Simulation summary

Formula	Functional	Remark	Result
crystalline Nb3Be gate electrode on amorphous ZrO2, interfacial oxygen 7 nm⁻²	r²SCAN with HSE06 band edges	a learned potential made the glass; doubtful	EF − Ev at the interface 4.006 eV
InPS4(100) with a TiAl(001) overlayer	r²SCAN+rVV10 with HSE06 band edges	this method failed a lab check: a barrier's change between two metals on one substrate	Ec − EF at the interface 1.47 eV; EF − Ev at the interface 2.00 eV
AlNbO4(110) covered by WB(001)	r²SCAN+rVV10	-	shortest nearest-neighbour distance across the interface 1.46 angstrom; interface dipole potential 0.13 eV
MnPt(001) covered by Al(100)	r²SCAN+rVV10	-	work of interfacial separation 5.23 J m-2; shortest nearest-neighbour distance across the interface 2.61 angstrom; contact potential difference (CPD) -0.87 eV
Pnnm NiSb2(010) on P63/mmc GaS(0001)	r²SCAN+rVV10	-	shortest nearest-neighbour distance across the interface 3.38 angstrom; interface dipole potential 0.19 eV
ZnSnAs2(100) with a MgGeP2(001) overlayer	HSE06	not checked against measurements	valence band offset ΔEv (positive if lower in the substrate) -0.76 eV; conduction band offset ΔEc (positive if lower in the substrate) 0.66 eV
BeS(110) with a Nb3S4(10-10) overlayer	r²SCAN+rVV10 with HSE06 band edges	this method failed a lab check: a barrier's change between two metals on one substrate	Ec − EF at the interface 1.01 eV; EF − Ev at the interface 3.07 eV
interface between amorphous Ta0.7Si0.3O1.71N0.43 and 4H-SiC	r²SCAN with hybrid band edges	a learned potential made the glass; this method failed a lab check: barrier for electrons	electron tunneling barrier 0.168 eV